[r2SCAN+rVV10] C13H10O4S2 (P21/m, monoclinic): average C Bader charge = 0.10 e, average H Bader charge = 0.07 e, average O Bader charge = -1.27 e, average S Bader charge = 1.55 e
[DFT-r2SCAN] TaNbCrRu (F-43m, cubic): average Ta Bader charge = 0.80 e, average Nb Bader charge = 0.92 e, average Cr Bader charge = -0.15 e, average Ru Bader charge = -1.57 e
[r2SCAN+rVV10] Bi3SbTe6 (P21/m): average Bi Bader charge = 0.78 e, average Sb Bader charge = 0.59 e, average Te Bader charge = -0.49 e
[DFT-r2SCAN] Gd2S3 (Pnma): average Gd Bader charge = 1.93 e, average S Bader charge = -1.29 e
[DFT-r2SCAN] Si (Cmcm): average Si Bader charge = 0.00 e
[DFT-r2SCAN] PaCu4Si3 (P4/mmm, tetragonal): average Pa Bader charge = 1.67 e, average Cu Bader charge = -0.18 e, average Si Bader charge = -0.31 e
[r2SCAN+rVV10] Y4SnBiN (Cmcm, orthorhombic): average Y Bader charge = 1.57 e, average Sn Bader charge = -2.27 e, average Bi Bader charge = -1.98 e, average N Bader charge = -2.01 e
[r2SCAN+rVV10] TlZrS2Cl (P21/m): average Tl Bader charge = 0.71 e, average Zr Bader charge = 2.24 e, average S Bader charge = -1.14 e, average Cl Bader charge = -0.68 e
[r2SCAN+U] Pb2NiWO6 (Fm-3m): average Pb Bader charge = 1.48 e, average Ni Bader charge = 1.40 e, average W Bader charge = 3.17 e, average O Bader charge = -1.25 e
[r2SCAN+rVV10] KNbS4 (C2/c, monoclinic): average K Bader charge = 0.84 e, average Nb Bader charge = 2.01 e, average S Bader charge = -0.71 e
[r2SCAN+rVV10] Ba7LaRh3 (R3m, rhombohedral): average Ba Bader charge = 0.70 e, average La Bader charge = 0.83 e, average Rh Bader charge = -1.80 e
[DFT-r2SCAN] AlSiAs3 (Pnma, orthorhombic): average Al Bader charge = 2.02 e, average Si Bader charge = 1.21 e, average As Bader charge = -1.07 e
[DFT-r2SCAN] VCoNiGa (I-4m2, tetragonal): average V Bader charge = 1.04 e, average Co Bader charge = -0.45 e, average Ni Bader charge = -0.64 e, average Ga Bader charge = 0.06 e
[DFT-r2SCAN] BaHo4Si5O17 (P21/m, monoclinic): average Ba Bader charge = 1.67 e, average Ho Bader charge = 2.27 e, average Si Bader charge = 3.32 e, average O Bader charge = -1.61 e
[DFT-r2SCAN] SrAgScSe3 (P21/m, monoclinic): average Ag Bader charge = 0.14 e, average Sr Bader charge = 1.53 e, average Sc Bader charge = 1.81 e, average Se Bader charge = -1.16 e
[DFT-r2SCAN] La2YPd4Ge3 (P-4m2, tetragonal): average La Bader charge = 1.56 e, average Y Bader charge = 1.59 e, average Pd Bader charge = -0.87 e, average Ge Bader charge = -0.40 e
[DFT-r2SCAN] MnRh6Zn5 (Cmmm, orthorhombic): average Mn Bader charge = 0.88 e, average Rh Bader charge = -0.52 e, average Zn Bader charge = 0.45 e
[r2SCAN+U] LiMnVO4 (Cmcm): average Li Bader charge = 0.90 e, average Mn Bader charge = 1.62 e, average V Bader charge = 2.26 e, average O Bader charge = -1.19 e
[DFT-r2SCAN] HfRu4Sn3 (I4/mmm, tetragonal): average Hf Bader charge = 1.65 e, average Ru Bader charge = -0.84 e, average Sn Bader charge = 0.56 e
[DFT-r2SCAN] Y2Ga3Sn3 (Pmmm, orthorhombic): average Y Bader charge = 1.55 e, average Ga Bader charge = -0.48 e, average Sn Bader charge = -0.55 e
[DFT-r2SCAN] Sr2MgRh4As3 (P-4m2, tetragonal): average Sr Bader charge = 1.37 e, average Mg Bader charge = 1.54 e, average Rh Bader charge = -0.73 e, average As Bader charge = -0.46 e
[r2SCAN+rVV10] Sb2AsSe2 (C2/m, monoclinic): average Sb Bader charge = 0.81 e, average As Bader charge = -0.25 e, average Se Bader charge = -0.69 e
[DFT-r2SCAN] half-Heusler HoPtBi: average Ho Bader charge = 1.67 e, average Pt Bader charge = -1.50 e, average Bi Bader charge = -0.17 e
[DFT-r2SCAN] La3ScIn4 (P4/mmm, tetragonal): average La Bader charge = 1.16 e, average Sc Bader charge = 1.37 e, average In Bader charge = -1.21 e
[r2SCAN+U] Mg3MnO2(BO3)2 (C2/m): average Mg Bader charge = 1.77 e, average Mn Bader charge = 2.00 e, average B Bader charge = 2.42 e, average O Bader charge = -1.52 e
[r2SCAN+rVV10] Sr5YSe6 (C2/m, monoclinic): average Sr Bader charge = 1.46 e, average Y Bader charge = 1.89 e, average Se Bader charge = -1.53 e
[r2SCAN+rVV10] Fr3SiSe3 (C2/m, monoclinic): average Fr Bader charge = 0.78 e, average Si Bader charge = 1.63 e, average Se Bader charge = -1.32 e
[DFT-r2SCAN] Sc3NiZn2 (P4/mmm, tetragonal): average Sc Bader charge = 1.46 e, average Ni Bader charge = -1.68 e, average Zn Bader charge = -1.35 e
[DFT-r2SCAN] CsRhS2 (R-3m, rhombohedral): average Cs Bader charge = 0.77 e, average Rh Bader charge = 0.59 e, average S Bader charge = -0.68 e
[DFT-r2SCAN] Ti5CrCo6 (Cmmm, orthorhombic): average Ti Bader charge = 1.33 e, average Cr Bader charge = 0.47 e, average Co Bader charge = -1.19 e
[DFT-r2SCAN] La2CuZn3 (Fmmm, orthorhombic): average La Bader charge = 1.34 e, average Cu Bader charge = -0.77 e, average Zn Bader charge = -0.64 e
[DFT-r2SCAN] CaLaNi2Ge4 (Amm2): average Ca Bader charge = 1.40 e, average La Bader charge = 1.50 e, average Ni Bader charge = -0.48 e, average Ge Bader charge = -0.49 e